| formula | case | method | remark | quadrupole coupling C_Q of ¹⁷O [MHz] |
|---|---|---|---|---|
| amorphous InGaZnO4 of low density (4.75 g/cm³) | O atom (bonded to 3 Ga; 2.65 Å from the defect) at an O vacancy holding two H (charge 0; as two H on metals; the missing O was bonded to 1 Ga and 2 Zn; nearest metals Ga at 1.8 Å, Zn at 2.0 Å, Zn at 2.8 Å, In at 2.9 Å and Ga at 3.7 Å) | LAK on r2SCAN geometries | such values missed their lab check; a learned potential made the glass | 4.27 |